DFT results

r²SCAN on r²SCAN+rVV10 geometries run on β-Si3N4(0001) with 6.0 NH2 and 6.0 NH per nm², adsorbed product of the step N-Hf(NEtMe)3* + N2H4 → N-Hf(NEtMe)2(NHNH2)* + HNEtMe (earlier: Hf(NEtMe)4 binds at N-H and loses NEtMe as HNEtMe), coverage 0.67 per nm² (remark: the product may have lower forms) finished: vacuum-level shift upon adsorption (vs. the adsorbate-free surface) = 0.34 eV
r²SCAN on r²SCAN+rVV10 geometries run on α-cristobalite SiO2(101) with 4.9 Si-H per nm², reacted atomic O (turned into OH (with H from the slab, on Si)), coverage 0.61 × 10¹⁴ cm⁻² (remark: other products may be lower) finished: vacuum-level shift upon adsorption (vs. the adsorbate-free surface) = -0.15 eV